First-principles data

HSE06-D3(BJ)//r2SCAN+rVV10 run on a-Si2N2O (NH2: 1.7 nm⁻², OH: 3.4 nm⁻², NH: 3.4 nm⁻²), (cyclopentadienyl)tris(dimethylamido)hafnium adsorbed, 1.18 nm² surface unit cell (remark: not checked against measurements; one patch of a glass that a learned potential made; the slab has a lower form) finished: E_ads of the molecule (negative = bound) = -1.06 eV
optB88-vdW//r2SCAN+rVV10 run on bare (0001) face of ruthenium, MoCl5 adsorbed on a full inhibitor layer of bis(dimethylamino)dimethylsilane (bound by SiMe2(NMe2)2 → SiC6H17N2* + ½ H2; 1.9 per nm²), less one molecule per cell,, 1.57 nm² surface unit cell (remark: not checked against measurements) finished: E_ads of the molecule (negative = bound) = -5.28 eV